Relaxed structures from a DFT study of these cases:
- tetrakis(ethylmethylamido)hafnium adsorbed on 4H-SiC(0001), with one OH on each top Si atom
- the reaction O-H* + Hf(NEtMe)4 → O-Hf(NEtMe)3* + HNEtMe (Hf(NEtMe)4 = tetrakis(ethylmethylamido)hafnium) on 4H-SiC(0001), with one OH on each top Si atom

They can include metastable forms and reference structures, such as a clean host or a free molecule. Learned potentials proposed many of the starting structures, and made any amorphous part.

A slab (C100H76HfN4O22Si88), relaxed in r2SCAN+rVV10 with the first 66 atoms held:
291
Lattice="14.0911 0 0 -4.026 12.7843 0 0 0 35" pbc="T T F"
H 0 0 6
H 3.02 0.581 6
H 6.039 1.162 6
H 9.059 1.743 6
H 12.078 2.324 6
H 1.007 2.905 6
H 4.026 3.486 6
H 7.046 4.068 6
H 10.065 4.649 6
H -1.006 5.23 6
H 2.013 5.811 6
H 5.033 6.392 6
H 8.052 6.973 6
H 11.072 7.554 6
H 0 8.135 6
H 3.02 8.716 6
H 6.039 9.297 6
H 9.059 9.878 6
H -2.013 10.46 6
H 1.007 11.041 6
H 4.026 11.622 6
H 7.046 12.203 6
C 0 0 7.098
C 3.02 0.581 7.098
C 6.039 1.162 7.098
C 9.058 1.743 7.098
C 12.078 2.324 7.098
C 1.006 2.906 7.098
C 4.026 3.487 7.098
C 7.046 4.068 7.098
C 10.065 4.649 7.098
C -1.006 5.23 7.098
C 2.013 5.811 7.098
C 5.032 6.392 7.098
C 8.052 6.973 7.098
C 11.072 7.554 7.098
C 0 8.136 7.098
C 3.02 8.717 7.098
C 6.039 9.298 7.098
C 9.058 9.879 7.098
C -2.013 10.46 7.098
C 1.006 11.041 7.098
C 4.026 11.622 7.098
C 7.046 12.203 7.098
Si 9.394 0 7.729
Si 12.414 0.581 7.729
Si 1.342 1.162 7.729
Si 4.362 1.743 7.729
Si 7.381 2.324 7.729
Si 10.4 2.906 7.729
Si -0.671 3.487 7.729
Si 2.348 4.068 7.729
Si 5.368 4.649 7.729
Si 8.388 5.23 7.729
Si 11.407 5.811 7.729
Si 0.336 6.392 7.729
Si 3.355 6.973 7.729
Si 6.374 7.554 7.729
Si 9.394 8.136 7.729
Si -1.678 8.717 7.729
Si 1.342 9.298 7.729
Si 4.362 9.879 7.729
Si 7.381 10.46 7.729
Si 10.4 11.041 7.729
Si -0.671 11.622 7.729
Si 2.348 12.203 7.729
C 9.395 -0.001 9.616
C 12.413 0.582 9.616
C 1.342 1.161 9.616
C 4.36 1.745 9.616
C 7.382 2.324 9.616
C 10.4 2.907 9.616
C -0.671 3.486 9.616
C 2.347 4.069 9.617
C 5.368 4.649 9.617
C 8.387 5.231 9.616
C 11.407 5.811 9.616
C 0.335 6.393 9.617
C 3.356 6.972 9.617
C 6.374 7.555 9.617
C 9.395 8.135 9.617
C -1.678 8.717 9.618
C 1.343 9.297 9.617
C 4.361 9.879 9.617
C 7.381 10.459 9.617
C 10.4 11.041 9.617
C -0.67 11.621 9.617
C 2.347 12.204 9.616
Si -0.001 0.001 10.245
Si 3.02 0.58 10.245
Si 6.037 1.163 10.243
Si 9.059 1.742 10.244
Si 12.077 2.325 10.244
Si 1.007 2.904 10.245
Si 4.024 3.488 10.246
Si 7.046 4.067 10.244
Si 10.063 4.65 10.245
Si -1.006 5.229 10.245
Si 2.012 5.813 10.248
Si 5.033 6.391 10.247
Si 8.051 6.974 10.245
Si 11.073 7.553 10.246
Si 0 8.136 10.248
Si 3.02 8.714 10.247
Si 6.037 9.298 10.246
Si 9.059 9.877 10.246
Si -2.014 10.461 10.246
Si 1.007 11.039 10.246
Si 4.025 11.623 10.245
Si 7.046 12.202 10.245
C 14.089 0.002 12.128
C 3.022 0.578 12.127
C 6.036 1.165 12.125
C 9.062 1.74 12.126
C 12.076 2.326 12.126
C 1.009 2.901 12.126
C 4.023 3.49 12.129
C 7.049 4.065 12.127
C 10.062 4.652 12.127
C -1.005 5.227 12.127
C 2.01 5.815 12.132
C 5.035 6.389 12.131
C 8.05 6.975 12.128
C 11.076 7.551 12.13
C 0 8.137 12.132
C 3.022 8.712 12.131
C 6.036 9.299 12.13
C 9.062 9.875 12.129
C -2.015 10.462 12.129
C 1.01 11.036 12.129
C 4.024 11.625 12.127
C 7.049 12.199 12.128
Si 7.712 0.586 12.759
Si 10.74 1.156 12.762
Si -0.34 1.747 12.762
Si 2.687 2.32 12.763
Si 5.7 2.909 12.761
Si 8.727 3.482 12.762
Si 11.737 4.071 12.76
Si 0.674 4.643 12.762
Si 3.685 5.235 12.768
Si 6.714 5.806 12.764
Si 9.726 6.396 12.764
Si -1.337 6.968 12.767
Si 1.675 7.559 12.775
Si 4.699 8.13 12.768
Si 7.713 8.72 12.763
Si 10.74 9.292 12.765
Si -0.34 9.88 12.765
Si 2.689 10.453 12.764
Si 5.7 11.045 12.762
Si 8.727 11.616 12.764
Si -2.352 12.207 12.764
Si 0.675 12.78 12.76
C 7.702 0.592 14.648
C 11.725 4.074 14.649
C 0.675 4.632 14.646
C 0.677 12.77 14.649
C 10.742 1.145 14.653
C -0.351 1.751 14.654
C 2.69 2.309 14.656
C 5.69 2.913 14.651
C 8.729 3.471 14.654
C 3.675 5.238 14.662
C 6.716 5.795 14.656
C 9.716 6.4 14.657
C -1.333 6.957 14.66
C 1.669 7.565 14.674
C 4.702 8.12 14.661
C 7.704 8.723 14.653
C 10.743 9.281 14.657
C -0.351 9.884 14.655
C 2.693 10.443 14.654
C 5.69 11.049 14.654
C 8.73 11.605 14.656
C -2.362 12.211 14.656
Si 14.07 0.006 15.264
Si 3.024 0.559 15.263
Si 6.018 1.167 15.259
Si 9.062 1.721 15.259
Si 12.055 2.33 15.261
Si 1.008 2.885 15.261
Si 4.008 3.491 15.262
Si 7.049 4.045 15.262
Si 10.044 4.654 15.263
Si -1.005 5.202 15.258
Si 1.988 5.815 15.277
Si 5.035 6.37 15.266
Si 8.031 6.979 15.265
Si 11.078 7.531 15.268
Si -0.017 8.142 15.278
Si 3.029 8.699 15.29
Si 6.021 9.303 15.26
Si 9.062 9.855 15.265
Si -2.033 10.466 15.265
Si 1.011 11.019 15.251
Si 4.005 11.632 15.255
Si 7.049 12.18 15.265
O 3.003 0.435 16.913
O 5.894 1.156 16.91
O 9.031 1.595 16.909
O 11.926 2.323 16.91
O 0.98 2.75 16.911
O 3.905 3.472 16.913
O 7.018 3.918 16.912
O 9.917 4.644 16.912
O -1.043 5.062 16.904
O 1.808 5.708 16.903
O 5.011 6.253 16.915
O 7.902 6.97 16.914
O 11.056 7.41 16.918
O -0.144 8.117 16.927
O 3.014 8.619 16.943
O 5.908 9.284 16.906
O 9.034 9.731 16.915
O -2.163 10.461 16.914
O 0.976 10.893 16.892
O 3.887 11.656 16.904
O 7.02 12.059 16.914
O 9.918 12.783 16.913
H 3.851 0.682 17.315
H 0.212 0.803 17.32
H 9.877 1.834 17.319
H 6.252 1.962 17.316
H 1.82 3.008 17.32
H 12.28 3.133 17.312
H 7.86 4.17 17.324
H 4.299 4.261 17.317
H -0.182 5.265 17.307
H 10.281 5.444 17.322
H 5.851 6.527 17.319
H -2.181 7.641 17.319
H 8.251 7.776 17.325
H 9.88 9.972 17.323
H 6.24 10.095 17.322
H 1.822 11.104 17.314
H -1.803 11.265 17.321
H 7.866 12.3 17.323
H 4.239 12.479 17.284
H 3.888 8.73 17.354
H 0.257 8.878 17.382
H 2.098 6.387 17.54
H 3.031 4.725 19.006
H 4.265 10.679 18.991
H 0.837 4.775 19.08
H -1.298 9.27 19.149
H -0.053 11.484 19.066
H 2.446 11.717 19.14
H -0.052 6.28 19.198
H 5.836 10.039 19.425
H 6.012 6.897 19.534
H 4.049 6.033 19.605
C 0.716 5.678 19.696
N 1.979 6.419 19.691
C 3.112 5.503 19.776
C 4.811 10.179 19.788
N 0.665 9.679 19.866
C 0.512 11.12 19.937
H 6.942 8.331 19.961
C -0.638 9.042 19.998
C 1.832 11.858 20.031
H 5.689 0.146 20.141
H -0.546 7.953 20.052
N 4.191 8.914 20.132
Hf 2.207 8.393 20.275
C 6.29 7.553 20.361
H 3.182 4.987 20.746
H 4.874 10.859 20.653
H -0.099 11.371 20.821
H -1.148 9.367 20.917
H 2.412 11.521 20.896
H -0.714 4.7 20.991
C 5.048 8.14 21.027
C 0.217 5.265 21.078
H 6.87 6.971 21.081
H 4.469 7.312 21.457
H 0.944 4.632 21.589
H 0.036 6.141 21.703
H 5.352 8.761 21.887
N 1.901 8.238 22.289
H 0.811 10.005 22.446
H 2.666 6.292 22.469
C 2.356 7.127 23.099
C 1.364 9.322 23.098
H 3.152 10.541 23.166
H 3.207 7.382 23.747
H 1.55 6.756 23.75
H 0.633 8.916 23.817
C 2.423 10.116 23.861
H 1.966 10.934 24.423
H 2.964 9.489 24.57

A slab (C100H76HfN4O22Si88), relaxed in r2SCAN+rVV10 with the first 66 atoms held:
291
Lattice="14.0911 0 0 -4.026 12.7843 0 0 0 35" pbc="T T F"
H 0 0 6
H 3.02 0.581 6
H 6.039 1.162 6
H 9.059 1.743 6
H 12.078 2.324 6
H 1.007 2.905 6
H 4.026 3.486 6
H 7.046 4.068 6
H 10.065 4.649 6
H -1.006 5.23 6
H 2.013 5.811 6
H 5.033 6.392 6
H 8.052 6.973 6
H 11.072 7.554 6
H 0 8.135 6
H 3.02 8.716 6
H 6.039 9.297 6
H 9.059 9.878 6
H -2.013 10.46 6
H 1.007 11.041 6
H 4.026 11.622 6
H 7.046 12.203 6
C 0 0 7.098
C 3.02 0.581 7.098
C 6.039 1.162 7.098
C 9.058 1.743 7.098
C 12.078 2.324 7.098
C 1.006 2.906 7.098
C 4.026 3.487 7.098
C 7.046 4.068 7.098
C 10.065 4.649 7.098
C -1.006 5.23 7.098
C 2.013 5.811 7.098
C 5.032 6.392 7.098
C 8.052 6.973 7.098
C 11.072 7.554 7.098
C 0 8.136 7.098
C 3.02 8.717 7.098
C 6.039 9.298 7.098
C 9.058 9.879 7.098
C -2.013 10.46 7.098
C 1.006 11.041 7.098
C 4.026 11.622 7.098
C 7.046 12.203 7.098
Si 9.394 0 7.729
Si 12.414 0.581 7.729
Si 1.342 1.162 7.729
Si 4.362 1.743 7.729
Si 7.381 2.324 7.729
Si 10.4 2.906 7.729
Si -0.671 3.487 7.729
Si 2.348 4.068 7.729
Si 5.368 4.649 7.729
Si 8.388 5.23 7.729
Si 11.407 5.811 7.729
Si 0.336 6.392 7.729
Si 3.355 6.973 7.729
Si 6.374 7.554 7.729
Si 9.394 8.136 7.729
Si -1.678 8.717 7.729
Si 1.342 9.298 7.729
Si 4.362 9.879 7.729
Si 7.381 10.46 7.729
Si 10.4 11.041 7.729
Si -0.671 11.622 7.729
Si 2.348 12.203 7.729
C 12.413 0.582 9.615
C 1.344 1.162 9.617
C 4.361 1.746 9.618
C 7.381 2.323 9.617
C 10.4 2.905 9.616
C -0.67 3.485 9.616
C 2.348 4.071 9.619
C 5.368 4.649 9.618
C 8.386 5.23 9.615
C 11.408 5.81 9.615
C 0.336 6.392 9.617
C 3.355 6.974 9.62
C 6.373 7.554 9.617
C 9.395 8.134 9.615
C -1.676 8.717 9.618
C 1.343 9.297 9.619
C 4.359 9.879 9.619
C 7.381 10.458 9.616
C 10.4 11.042 9.614
C -0.669 11.622 9.618
C 2.347 12.205 9.617
C 5.367 12.782 9.617
Si 0 0.001 10.243
Si 3.022 0.58 10.247
Si 6.037 1.163 10.248
Si 9.059 1.741 10.245
Si 12.077 2.325 10.243
Si 1.008 2.904 10.245
Si 4.024 3.49 10.249
Si 7.046 4.066 10.244
Si 10.063 4.649 10.242
Si -1.005 5.228 10.243
Si 5.031 6.39 10.248
Si 8.051 6.973 10.241
Si 11.073 7.552 10.243
Si 0.002 8.134 10.249
Si 6.036 9.297 10.244
Si 9.06 9.878 10.241
Si -2.014 10.461 10.243
Si 1.009 11.04 10.249
Si 4.022 11.622 10.248
Si 7.047 12.202 10.242
Si 2.012 5.815 10.252
Si 3.018 8.716 10.252
C -0.001 0.003 12.126
C 3.025 0.578 12.132
C 6.036 1.164 12.132
C 9.061 1.739 12.127
C 12.076 2.326 12.125
C 1.011 2.902 12.127
C 4.023 3.493 12.135
C 7.048 4.063 12.126
C 10.062 4.651 12.124
C -1.004 5.225 12.124
C 2.01 5.819 12.139
C 5.033 6.388 12.133
C 8.051 6.974 12.122
C 11.076 7.55 12.125
C 0.004 8.135 12.135
C 3.02 8.715 12.14
C 6.036 9.299 12.126
C 9.063 9.875 12.122
C -2.016 10.464 12.123
C 1.012 11.037 12.133
C 4.02 11.624 12.133
C 7.05 12.2 12.123
Si 7.712 0.586 12.766
Si 10.74 1.156 12.759
Si -0.339 1.748 12.76
Si 2.688 2.32 12.767
Si 5.699 2.909 12.765
Si 8.727 3.481 12.76
Si 11.738 4.07 12.757
Si 0.675 4.644 12.763
Si 3.682 5.236 12.779
Si 6.714 5.805 12.758
Si 9.727 6.395 12.757
Si -1.337 6.965 12.76
Si 1.679 7.56 12.791
Si 4.697 8.131 12.765
Si 7.716 8.719 12.75
Si 10.741 9.292 12.756
Si -0.341 9.882 12.758
Si 2.686 10.455 12.782
Si 5.7 11.047 12.755
Si 8.728 11.617 12.757
Si -2.351 12.208 12.761
Si 0.676 12.777 12.773
C 11.724 4.072 14.645
C 0.676 4.632 14.645
C 6.719 5.794 14.647
C 9.716 6.398 14.649
C 7.711 8.721 14.638
C 10.743 9.279 14.647
C -0.354 9.887 14.633
C 5.694 11.051 14.639
C 8.732 11.604 14.649
C 7.704 0.592 14.657
C 10.743 1.144 14.651
C -0.351 1.75 14.652
C 2.691 2.31 14.661
C 5.69 2.913 14.656
C 8.73 3.471 14.652
C 3.669 5.243 14.68
C -1.335 6.951 14.651
C 1.673 7.571 14.708
C 4.702 8.122 14.657
C 2.692 10.447 14.686
C -2.362 12.213 14.652
C 0.679 12.765 14.668
Si 6.031 9.306 15.225
Si -2.033 10.465 15.249
Si 14.071 0.006 15.259
Si 3.024 0.559 15.269
Si 6.019 1.166 15.272
Si 9.064 1.723 15.261
Si 12.056 2.329 15.258
Si 1.007 2.886 15.26
Si 4.008 3.493 15.269
Si 7.05 4.046 15.26
Si 10.045 4.654 15.258
Si -1.004 5.198 15.252
Si 1.977 5.815 15.317
Si 5.04 6.372 15.259
Si 8.034 6.978 15.251
Si 11.076 7.529 15.255
Si -0.031 8.149 15.257
Si 3.039 8.709 15.315
Si 9.065 9.854 15.254
Si 1.004 11.013 15.294
Si 4.015 11.635 15.275
Si 7.052 12.179 15.255
O 2.988 0.444 16.92
O 5.9 1.17 16.92
O 9.049 1.612 16.913
O 11.928 2.327 16.908
O 0.97 2.751 16.911
O 3.908 3.478 16.922
O 7.027 3.932 16.912
O 9.922 4.65 16.908
O -1.022 5.057 16.901
O 1.763 5.708 16.929
O 5.066 6.269 16.909
O 7.906 6.975 16.904
O 11.044 7.405 16.906
O -0.183 8.195 16.905
O 5.925 9.298 16.872
O 9.033 9.726 16.905
O -2.177 10.466 16.901
O 0.833 10.871 16.901
O 3.979 11.656 16.918
O 7.034 12.055 16.906
O 9.916 12.782 16.91
O 3.183 8.687 16.992
H 4.127 8.876 17.208
H -0.009 9.097 17.229
H 3.847 0.653 17.322
H 0.205 0.806 17.314
H 9.901 1.858 17.309
H 6.252 1.98 17.319
H 1.803 3.02 17.327
H 12.286 3.138 17.304
H 7.878 4.167 17.314
H 4.33 4.258 17.318
H -0.129 5.2 17.263
H 10.286 5.454 17.311
H 5.939 6.513 17.262
H -2.203 7.662 17.309
H 8.275 7.779 17.306
H 9.879 9.972 17.31
H 6.253 10.119 17.273
H -1.834 11.288 17.289
H 7.888 12.29 17.304
H 4.326 12.488 17.28
H 1.908 6.371 17.684
H 1.45 10.712 17.683
H -0.662 6.863 18.783
H 3.263 5.122 18.964
H -0.443 10.467 18.964
H 5.685 10.919 18.994
H 6.89 8.806 19.104
H 4.119 6.623 19.16
H 2.625 12.236 19.182
H 6.124 6.429 19.321
N 2.019 6.796 19.348
H 0.988 4.99 19.405
H 0.157 8.888 19.438
N 1.638 10.395 19.365
H 0.9 12.353 19.375
C 3.263 6.055 19.543
H 4.015 10.977 19.476
C 0.268 9.96 19.629
Hf 2.88 8.71 19.664
N 4.89 9.055 19.666
C 4.972 10.509 19.721
C 1.785 11.807 19.735
C -0.466 6.506 19.793
C 0.949 5.968 19.912
C 6.221 8.528 19.932
H -1.174 5.703 20.008
C 6.345 7.04 20.196
H 7.374 6.821 20.485
H -0.671 7.313 20.496
H 3.445 5.807 20.599
H -0.052 10.143 20.662
H 5.279 10.863 20.718
H 6.618 9.056 20.816
H 1.173 5.756 20.97
H 5.691 6.723 21.01
C 1.96 12.052 21.23
H 6.062 0.338 21.435
H 2.862 11.563 21.602
H 0.733 8.266 21.659
N 2.808 8.616 21.702
H 1.115 11.663 21.801
H 4.772 9.143 22.111
C 1.54 8.41 22.377
C 3.872 8.869 22.66
H 4.411 6.794 22.983
H 1.545 7.526 23.026
H 1.273 9.276 23.005
H 3.604 9.734 23.291
C 4.197 7.687 23.574
H 5.073 7.913 24.185
H 3.376 7.453 24.253

A slab (C88H44O22Si88), relaxed in r2SCAN+rVV10 with the first 66 atoms held:
242
Lattice="14.0911 0 0 -4.026 12.7843 0 0 0 35" pbc="T T F"
H 0 0 6
H 3.02 0.581 6
H 6.039 1.162 6
H 9.059 1.743 6
H 12.078 2.324 6
H 1.007 2.905 6
H 4.026 3.486 6
H 7.046 4.067 6
H 10.065 4.649 6
H -1.006 5.23 6
H 2.013 5.811 6
H 5.033 6.392 6
H 8.052 6.973 6
H 11.072 7.554 6
H 0 8.135 6
H 3.02 8.716 6
H 6.039 9.297 6
H 9.059 9.879 6
H -2.013 10.46 6
H 1.007 11.041 6
H 4.026 11.622 6
H 7.046 12.203 6
C 0 0 7.098
C 3.019 0.581 7.098
C 6.039 1.162 7.098
C 9.059 1.743 7.098
C 12.078 2.324 7.098
C 1.006 2.906 7.098
C 4.026 3.487 7.098
C 7.045 4.068 7.098
C 10.065 4.649 7.098
C -1.006 5.23 7.098
C 2.013 5.811 7.098
C 5.032 6.392 7.098
C 8.052 6.973 7.098
C 11.072 7.554 7.098
C 0 8.136 7.098
C 3.02 8.717 7.098
C 6.039 9.298 7.098
C 9.059 9.879 7.098
C -2.013 10.46 7.098
C 1.007 11.041 7.098
C 4.026 11.622 7.098
C 7.045 12.203 7.098
Si 9.394 0 7.729
Si 12.414 0.581 7.729
Si 1.342 1.162 7.729
Si 4.362 1.743 7.729
Si 7.381 2.324 7.729
Si 10.4 2.906 7.729
Si -0.671 3.487 7.729
Si 2.349 4.068 7.729
Si 5.368 4.649 7.729
Si 8.388 5.23 7.729
Si 11.407 5.811 7.729
Si 0.335 6.392 7.729
Si 3.355 6.973 7.729
Si 6.375 7.554 7.729
Si 9.394 8.136 7.729
Si -1.678 8.717 7.729
Si 1.342 9.298 7.729
Si 4.362 9.879 7.729
Si 7.381 10.46 7.729
Si 10.4 11.041 7.729
Si -0.671 11.622 7.729
Si 2.349 12.203 7.729
C 9.395 -0.001 9.616
C 12.413 0.582 9.616
C 1.343 1.162 9.616
C 4.361 1.744 9.617
C 7.382 2.324 9.616
C 10.4 2.906 9.616
C -0.67 3.486 9.616
C 2.348 4.069 9.616
C 5.369 4.648 9.616
C 8.387 5.231 9.616
C 11.408 5.81 9.617
C 0.335 6.393 9.616
C 3.356 6.973 9.616
C 6.374 7.555 9.616
C 9.395 8.135 9.616
C -1.678 8.717 9.616
C 1.343 9.297 9.616
C 4.361 9.88 9.617
C 7.382 10.459 9.617
C 10.4 11.042 9.616
C -0.67 11.622 9.616
C 2.348 12.204 9.616
Si -0.001 0.001 10.245
Si 3.02 0.58 10.245
Si 6.038 1.163 10.245
Si 9.06 1.742 10.245
Si 12.077 2.325 10.245
Si 1.007 2.905 10.245
Si 4.025 3.488 10.245
Si 7.046 4.067 10.245
Si 10.064 4.65 10.245
Si -1.006 5.229 10.245
Si 2.012 5.812 10.245
Si 5.033 6.391 10.245
Si 8.051 6.974 10.245
Si 11.072 7.553 10.245
Si -0.001 8.136 10.245
Si 3.02 8.715 10.245
Si 6.038 9.299 10.245
Si 9.059 9.878 10.245
Si -2.014 10.461 10.245
Si 1.007 11.04 10.245
Si 4.025 11.623 10.245
Si 7.046 12.202 10.245
C -0.002 0.003 12.128
C 3.023 0.577 12.128
C 6.037 1.165 12.128
C 9.062 1.74 12.128
C 12.076 2.327 12.128
C 1.01 2.902 12.128
C 4.024 3.489 12.128
C 7.049 4.064 12.128
C 10.063 4.652 12.128
C -1.003 5.226 12.128
C 2.011 5.814 12.128
C 5.036 6.389 12.128
C 8.05 6.976 12.128
C 11.075 7.551 12.128
C -0.002 8.138 12.128
C 3.023 8.713 12.128
C 6.037 9.3 12.128
C 9.062 9.875 12.128
C -2.015 10.463 12.128
C 1.01 11.038 12.128
C 4.024 11.625 12.128
C 7.049 12.2 12.128
Si 7.713 0.585 12.763
Si 10.74 1.157 12.763
Si -0.339 1.747 12.763
Si 2.688 2.319 12.763
Si 5.7 2.909 12.763
Si 8.727 3.481 12.763
Si 11.739 4.072 12.763
Si 0.675 4.644 12.763
Si 3.687 5.234 12.763
Si 6.714 5.806 12.763
Si 9.726 6.396 12.763
Si -1.338 6.968 12.763
Si 1.674 7.558 12.763
Si 4.701 8.13 12.763
Si 7.713 8.72 12.763
Si 10.74 9.292 12.763
Si -0.339 9.883 12.763
Si 2.688 10.455 12.763
Si 5.7 11.045 12.763
Si 8.727 11.617 12.763
Si -2.352 12.207 12.763
Si 0.675 12.779 12.763
C 7.703 0.589 14.654
C 10.743 1.146 14.655
C -0.35 1.751 14.655
C 2.691 2.308 14.655
C 5.69 2.913 14.654
C 8.73 3.47 14.655
C 11.728 4.076 14.655
C 0.678 4.632 14.655
C 3.676 5.238 14.655
C 6.717 5.794 14.655
C 9.715 6.4 14.655
C -1.335 6.957 14.655
C 1.663 7.562 14.655
C 4.704 8.119 14.654
C 7.702 8.725 14.655
C 10.743 9.281 14.655
C -0.35 9.887 14.654
C 2.691 10.444 14.655
C 5.689 11.049 14.655
C 8.73 11.606 14.655
C -2.363 12.211 14.655
C 0.678 12.768 14.655
Si 14.07 0.006 15.264
Si 3.024 0.558 15.264
Si 6.018 1.168 15.264
Si 9.063 1.72 15.263
Si 12.057 2.33 15.264
Si 1.01 2.883 15.264
Si 4.006 3.493 15.264
Si 7.05 4.045 15.264
Si 10.044 4.655 15.264
Si -1.002 5.207 15.264
Si 1.992 5.817 15.264
Si 5.037 6.369 15.264
Si 8.031 6.979 15.264
Si 11.075 7.532 15.264
Si -0.021 8.142 15.264
Si 3.024 8.694 15.264
Si 6.018 9.304 15.263
Si 9.063 9.856 15.264
Si -2.034 10.466 15.264
Si 1.011 11.018 15.264
Si 4.005 11.629 15.264
Si 7.05 12.18 15.264
O 2.996 0.434 16.913
O 5.892 1.16 16.913
O 9.035 1.596 16.912
O 11.93 2.321 16.913
O 0.982 2.759 16.913
O 3.879 3.484 16.913
O 7.022 3.92 16.912
O 9.918 4.646 16.913
O -1.03 5.084 16.913
O 1.864 5.808 16.913
O 5.01 6.246 16.913
O 7.904 6.97 16.913
O 11.048 7.408 16.913
O -0.146 8.134 16.913
O 2.999 8.57 16.913
O 5.89 9.294 16.912
O 9.036 9.733 16.913
O -2.161 10.457 16.912
O 0.982 10.892 16.913
O 3.88 11.622 16.913
O 7.024 12.056 16.913
O 9.917 12.781 16.913
H 3.84 0.681 17.323
H 0.212 0.799 17.323
H 9.881 1.836 17.322
H 6.254 1.961 17.322
H 1.826 3.004 17.324
H 12.289 3.124 17.323
H 7.868 4.164 17.322
H 4.242 4.285 17.322
H -0.185 5.328 17.323
H 10.28 5.448 17.322
H 5.855 6.489 17.322
H 2.225 6.609 17.323
H -2.199 7.653 17.322
H 8.265 7.771 17.323
H 3.847 8.809 17.319
H 0.213 8.938 17.32
H 9.882 9.976 17.322
H 6.249 10.097 17.323
H 1.825 11.137 17.325
H -1.798 11.258 17.322
H 7.871 12.296 17.321
H 4.237 12.428 17.319
